At the LAK on r2SCAN geometries level, an O atom (bonded to 1 In and 3 Ga; 3.41 Å from the defect) at an O vacancy holding one H (charge -1; as H on metal; the missing O was bonded to 1 In, 1 Ga and 2 Zn; nearest metals Zn at 1.7 Å, Ga at 2.0 Å, Zn at 2.3 Å, In at 2.5 Å and Zn at 3.2 Å) in InGaZnO4 (amorphous, low density, 4.75 g/cm³) (remark: such values missed their lab check; a learned potential made the glass; it may ionize in a larger cell; metals trap two of the electrons, and in HSE06 such forms are almost never as stable as charge +1; the sign means little, as η is near 1) shows an electric quadrupole coupling constant C_Q of the O-17 nucleus of 3.10 MHz.